First-principles data

With r²SCAN+rVV10//rev-vdW-DF2, we obtain for CH2CH2I adsorbed on Mo(110) (remark: the same calculation in rev-vdW-DF2 missed its lab check; some starts fell apart, so it may be short-lived) an E_f [CH4(g)/HI(g)/H2(g) reference] of 0.93 eV.
With RPBE//rev-vdW-DF2, we obtain for the CCHCHC(CH)CHC adsorbate on Rh(111) (remark: the same calculation in rev-vdW-DF2 missed its lab check) an E_form using CH4 gas and H2 gas as references of 9.65 eV.
Calculations on substitutional N at the O site in low-density amorphous InGaZnO4 (ρ = 5.24 g/cm³) (for EF at the conduction band minimum and ½N2 and ½O2 reservoirs, at the oxygen site formerly bound to gallium at 1.86 and 1.90 Å and zinc at 2.03 and 2.27 Å) with DFT (r2SCAN) (remark: a learned potential made the glass; not checked against measurements, and a related check on crystals missed; one site in one model) yield an E^f (q = -1) of 3.56 eV.
With r²SCAN+rVV10//rev-vdW-DF2, we obtain for adsorbed Hf(HBr)NBr on Hf/N-terminated HfN(100) (remark: the same calculation in rev-vdW-DF2 missed its lab check; the program warned about an electronic state) a ΔE_form (ref. Hf(s), HBr(g), NH3(g), H2(g)) of -3.44 eV.
With rev-vdW-DF2, we obtain for CHOH adsorbed on Ru(0001) precovered with 1.3 PhEt per nm² (1.59 nm² cell, PhEt: ethylbenzene) (remark: this method missed its lab check on clean surfaces; an adsorbed state may be short-lived) an E_f [CH4(g)/H2O(g)/H2(g) reference] of 1.40 eV.
With DD-PBE0, we obtain for the O-site N dopant in amorphous InGaZnO (In/Ga/Zn = 3/1/2) (relative to half a molecule each of N2 and O2, electron chemical potential at the CBM, O site with original nearest neighbours Zn at 1.93, 1.94 Å and In at 2.05 Å) (remark: a learned potential made the glass; not checked against measurements, and a related check on crystals missed; one site in one model) an E^f (q = +1) of 5.82 eV and an E^f (q = -1) of 4.00 eV.
With DFT (r2SCAN), we obtain for an interstitial H2O (molecular or as 2 OH) in a-In-Ga-Zn-O with In:Ga:Zn = 2:3:1 (at a site beside a void where it rests at charge 0 as two hydroxyls, with O bonded to Zn at 2.03 Å, In at 2.17 Å, In at 2.49 Å, and O bonded to Zn at 2.00 Å, In at 2.18 Å, In at 2.29 Å, Fermi level at the conduction band minimum, against water vapour) (remark: a learned potential made the glass; not checked against measurements, and a related check on crystals missed; without dispersion; one site in one model) an E^f (q = 0) of -1.28 eV.
Calculations on nitrogen vacancy near the interface of silicon (001) with Si3N4 (0.1 Å into the Si from interface 1, at a site bonded to 3 Si, Fermi level at the VBM of Si, against N2 molecules) with hybrid DFT (HSE06) (remark: one site in one model; not checked against measurements) yield a defect formation energy E_f for q = +1 of 3.24 eV, a defect formation energy E_f for q = 0 of 3.59 eV and a defect formation energy E_f for q = -1 of 4.40 eV.
With DFT (r2SCAN), we obtain for an O vacancy near the interface of SiO2 on the polar faces of 4H-SiC (4.3 Å into the amorphous SiO2 from interface 2, the C face, (000-1), of 4H-SiC against SiO2, at a site bonded to 2 Si, Fermi level at the VBM of 4H-SiC, against O2 molecules) (remark: one site in one model; not checked against measurements) a defect formation energy E_f for q = 0 of 5.86 eV.
With rev-vdW-DF2, we obtain for MoH2(cyclo[CCHCHCHCH])Cp adsorbed on Si-terminated tetragonal MoSi2(112) (remark: this method missed its lab check) a formation energy w.r.t. Mo(s) + CH4(g) + H2(g) of 9.85 eV.
With optB88-vdW//rev-vdW-DF2, we obtain for ring-C6 adsorbed on Ir(111) (ring-C6: a ring of bare carbon atoms) (remark: the same calculation in rev-vdW-DF2 missed its lab check) an E_form using CH4 gas and H2 gas as references of 10.43 eV.
With optB88-vdW//rev-vdW-DF2, we obtain for CHC(CH)N* on Si-terminated CoSi2(111) precovered with 16.1 Si*/nm² (surface cell area 1.12 nm²) (remark: the same calculation in rev-vdW-DF2 missed its lab check on clean surfaces) an E_f [CH4(g)/NH3(g)/H2(g) reference] of 5.63 eV and a coverage-induced change in adsorption energy from the clean surface (positive if weaker) of 1.23 eV.